{"compound": "AlRe2", "space_group": "I4/mmm", "system": "Re on the Al site", "method": "RPBE + dilute-defect thermodynamics", "remark": "not checked against measurements", "effective (Arrhenius) formation energy at 300 °C (stoichiometric crystal) [eV]": 1.33, "effective (Arrhenius) formation energy at 300 °C (0.2 at.% excess Al) [eV]": 2.65, "effective (Arrhenius) formation energy at 300 °C (0.2 at.% excess Re) [eV]": 0.00}